Computed values

CH3C(C)O adsorbed on Al-terminated RuAl(100) was studied in rev-vdW-DF2, where its shortest C–Al bond length between adsorbate and surface equals 1.94 Å, its shortest C–Ru bond length between adsorbate and surface equals 2.29 Å, its shortest O–Al bond length between adsorbate and surface equals 1.83 Å, its maximum C-C bond length within the adsorbate equals 1.50 Å, its maximum C-H bond length within the adsorbate equals 1.10 Å and its C–O bond distance in the adsorbate equals 1.33 Å.

the CH3C(CH)CH adsorbate on the Al/Ni-terminated NiAl(110) facet was studied in rev-vdW-DF2, where its shortest C–Al bond length between adsorbate and surface equals 1.98 Å, its shortest C–Ni bond length between adsorbate and surface equals 2.08 Å, its maximum C-H bond length within the adsorbate equals 1.11 Å and its maximum C-C bond length within the adsorbate equals 1.51 Å.

Within rev-vdW-DF2, CH3C(CH2)NCCH3 on Al-terminated θ-CuAl2(001) is found to have a shortest C–Al bond length between adsorbate and surface of 2.03 Å, a shortest N–Al bond length between adsorbate and surface of 1.95 Å, a maximum C-C bond length within the adsorbate of 1.53 Å and a maximum C-N bond length within the adsorbate of 1.48 Å.